DFT results

Crystal; Symmetry; Case; Functional; Result
Ca-Ag-Sn compound CaAg6Sn2; P4/mmm, tetragonal; -; GGA-PBEsol; lowest zone-center optical phonon frequency (negative if imaginary) 18.87 cm^-1
Ga3Al3N4Sb2; P3m1; -; MACE-MPA-0 (machine-learned potential); lowest zone-center optical phonon frequency (negative if imaginary) 18.33 cm^-1
Cu2CdGeS4; Ama2; -; MACE-MPA-0 (machine-learned potential); lowest zone-center optical phonon frequency (negative if imaginary) -145.6 cm^-1
ordered Mg0.5Cd0.5S; P3m1, trigonal; lattice fixed to that of MgZnS2; GGA-PBEsol; lowest zone-center optical phonon frequency (negative if imaginary) 27.40 cm^-1
La-Pd-Al compound LaPd5Al4; P4/mmm, tetragonal; -; GGA-PBEsol; lowest zone-center optical phonon frequency (negative if imaginary) 53.51 cm^-1
AlPb2NbO6; Amm2; -; GGA-PBEsol; "lowest zone-center optical phonon frequency (negative if imaginary) 41.27 cm^-1; mean high-frequency relative permittivity 6.959; n_∞ (orientational average) 2.638"
Cs4MoS4; P-43m; on the lattice of Rb4MoS4; GGA-PBEsol; lowest zone-center optical phonon frequency (negative if imaginary) 24.17 cm^-1
PdYGeSi; Cmcm, orthorhombic; -; PET-OMat-S (machine-learned potential); lowest zone-center optical phonon frequency (negative if imaginary) 47.43 cm^-1